Calculated properties

DFT-PBEsol predicts that cubic UKCsBr6 (No. 216) ((111) plane strained biaxially by +1%) has a unit-cell edge length a of 10.93 Å, a mass density of 4.525 g/cm^3, an average nearest-neighbour interatomic distance of 2.989 Å, a shortest bond length from K to its first coordination sphere of 3.835 Å, a largest K–ligand distance in the first coordination shell of 3.886 Å and a strain component in the direction normal to (111) of -0.674 %.